## cubic metallic rhodium (210) surface (Fm-3m, no. 225), unreconstructed, vicinal to (110)
RPBE on rescaled PBEsol geometries results
remark: not checked against measurements
vacuum work function: 4.4 eV
lab value: Rh (Fm-3m): work function 4.58 eV (outgassed surface, thermionic emission)

## TaN (P-6m2), cleavage through a sheet of P on N sites in the (10-10) plane, WC-type structure, 2.95 P per nm² or 1 per 4 primitive cells of the plane, neutral cell, cut between atomic planes 1.70 Å apart, with N outermost on one side and Ta on the other, with P on the relaxed surface after cleaving
DFT (r2SCAN) results
remark: r2SCAN probably overstates the clean faces' magnetism; the clean faces are a reconstruction, which may need heat to form
vacuum work function (of the face with P, on the side cut with Ta outermost): 4.6 eV

## cubic wolfram (322) surface (Im-3m, no. 229), unreconstructed, vicinal to (211)
r²SCAN+rVV10 on rescaled PBEsol geometries results
remark: not checked against measurements; run without spin, though a magnetic state lies lower
vacuum work function: 4.3 eV
lab value: W (bcc, Im-3m): work function 4.55 eV

## two layers of pseudomorphic Ni on Ru(0001)
r²SCAN+rVV10 results
remark: the added element's arrangement is assumed
vacuum work function: 4.5 eV

## Ni (Fm-3m), (501) surface, unreconstructed, vicinal to (100)
DFT (PBEsol) results
remark: not checked against measurements
vacuum work function: 4.8 eV
lab value: Ni (Fm-3m): work function 5 eV (approximate, surface before oxidation)

## cubic platinum (701) surface (Fm-3m, no. 225), unreconstructed, vicinal to (100)
DFT (PBEsol) results
remark: not checked against measurements
vacuum work function: 5.7 eV
lab value: Pt (Fm-3m): work function 5.3 eV (in vacuum)